Crystal & Case & Functional & Remark & Result \\
\hline
an O vacancy with added NH near the interface of amorphous HfO2 on amorphous In2O3 & 6.5 Å into the amorphous In2O3 from interface 1 & HISS & one site in one model; a lower structure may be missing; the passivant doesn't stay bonded at the defect; not checked against measurements & passivation reaction energy, atom exchange with N$_{2}$ and H$_{2}$ molecules, negative for an exothermic reaction, with the Fermi level at mid-gap of amorphous In$_{2}$O$_{3}$ 0.74 eV; energy of the passivation reaction with NH$_{3}$ that releases H$_{2}$ (negative = exothermic), E$_{F}$ at midgap of amorphous In$_{2}$O$_{3}$ 1.97 eV \\
Si dangling bond (backed by two O and one Si) with added NH2 near the interface of SiO2 on Si(110) & in the amorphous SiO$_{2}$, 1.4 Å away from interface 1 & HSE06 & one site in one model; the site was built around H, so may be tight; a lower structure may be missing; not checked against measurements & passivation reaction energy (negative if exothermic) exchanging atoms with N2 molecules and H2 molecules (Fermi level at mid-gap of Si) -2.80 eV; reaction energy for passivation by NH$_{3}$ with release of 1/2 H$_{2}$ (E$_{F}$ at Si mid-gap, negative = exothermic) -1.69 eV \\
V_O–NH complex near the a-SiO$_{2}$/a-InGaZnO$_{4}$ interface (model 2) & in the amorphous SiO$_{2}$, 5.7 Å away from interface 2 & HISS & one site in one model; not checked against measurements & passivation reaction energy, atom exchange with N$_{2}$ and H$_{2}$ molecules, negative for an exothermic reaction, with the Fermi level at mid-gap of amorphous InGaZnO$_{4}$ -1.30 eV; energy of the passivation reaction with NH$_{3}$ that releases H$_{2}$ (negative = exothermic), E$_{F}$ at midgap of amorphous InGaZnO$_{4}$ -0.08 eV \\